Calculated properties

HSE06 hybrid DFT predicts that CrNa3O8Sc3 (R-3m, rhombohedral) has a computed energy gap of 2.70 eV. r2SCAN meta-GGA gives Cu9In2Zr (R-3m, rhombohedral) a computed energy gap of 0.00 eV. HSE06 hybrid DFT gives Mg2N6Nb3Sc (C2/m, monoclinic) a computed energy gap of 0.00 eV. HSE06 hybrid DFT gives Ni7Pt5 (C2/m, monoclinic) a computed energy gap of 0.00 eV. HSE06 hybrid DFT predicts that TlLaSe2 (P63/mmc) has a computed energy gap of 2.20 eV. HSE06 hybrid DFT gives La3Rb3Se8U (R-3m, rhombohedral) a computed energy gap of 2.61 eV. HSE06 hybrid DFT gives CsF6NiRh (P312, trigonal) a computed energy gap of 4.61 eV. HSE06 hybrid DFT predicts that Pb5Se6Sn (C2/m, monoclinic) has a computed energy gap of 0.45 eV. HSE06 hybrid DFT predicts that AcCs2IO6 (R-3m, rhombohedral) has a computed energy gap of 4.06 eV. HSE06 hybrid DFT predicts that Cl6NiPt (P-31c, trigonal) has a computed energy gap of 3.29 eV. r2SCAN meta-GGA gives Na3O6SbSr2 (C2/m, monoclinic) a computed energy gap of 3.01 eV. r2SCAN meta-GGA gives ScNiIn5 (P4/mmm) a computed energy gap of 0.00 eV.